Simulation summary

1. CmIr2 [Fd-3m]: r2SCAN site-projected magnetic moment of curium 6.87 Bohr magnetons, iridium site moment -0.08 Bohr magnetons